Crystal; Case; Functional; Remark; Result
clean α-Al2O3(0001); "surface Al atom (bonded to 3 O, and to C of the adsorbate; 0.5 Å above the adsorbate-free surface's top heavy atom) beside intact adsorbed C2H2, coverage 0.73 × 10¹⁴ cm⁻²"; r²SCAN ΔSCF on r²SCAN+rVV10 geometries; -; "Al 2p3/2 binding energy shift relative to the substrate peak -0.55 eV; initial-state Al 2p3/2 chemical shift referenced to the substrate signal -0.87 eV; screening component of the substrate-referenced aluminum 2p3/2 binding-energy shift 0.32 eV"
(0001)-oriented hexagonal La2O3 with a hydroxylated surface carrying 10.0 OH sites per nm²; "Al atom (in C3H8AlO2; bonded to 2 O, and to 2 O of the surface) of the adsorbed product of the step O-AlMe(OiPr)* + H2O → O-Al(OH)(OiPr)* + CH4 (earlier: AlMe2(OiPr) monomer binds at O-H and loses Me as CH4), coverage 0.83 × 10¹⁴ cm⁻²"; PBEsol ΔSCF on r²SCAN+rVV10 geometries; "not checked against measurements; one of several forms of this termination; the surface is metastable, as it has a lower form; the product may have lower forms; a little less sure, as it converged slowly"; Al 2p3/2 BE shift from Al coordinated to O and 2 C in dimethylaluminum isopropoxide (DMAI) vapor -2.31 eV
Cl-terminated Si(100)-(2×1) (one Cl per dimer atom); Al atom (bonded to H and 2 C, and to Cl of the surface) of intact adsorbed AlHMe2, coverage 0.85 × 10¹⁴ cm⁻²; r²SCAN ΔSCF on r²SCAN+rVV10 geometries; "not checked against measurements; at best metastable, as a reacted form is lower"; "core-level Al 2p3/2 binding-energy shift (relative to Al bonded to H and 2 C in gaseous AlHMe2) -1.77 eV; initial-state part of the Al 2p3/2 shift (relative to Al bonded to H and 2 C in gaseous AlHMe2) 0.12 eV; final-state (screening) part of the Al 2p3/2 shift (relative to Al bonded to H and 2 C in gaseous AlHMe2) -1.89 eV"
bare, unpassivated (-111) surface of the monoclinic polymorph of ZrO2; Al atom (bonded to 2 C and Cl, and to O of the surface) of intact adsorbed AlMe2Cl, coverage 0.75 × 10¹⁴ cm⁻²; HSE06 ΔSCF on r²SCAN+rVV10 geometries; not checked against measurements; Al 2p3/2 binding energy shift relative to Al bonded to 2 C and Cl in gas-phase AlMe2Cl -2.23 eV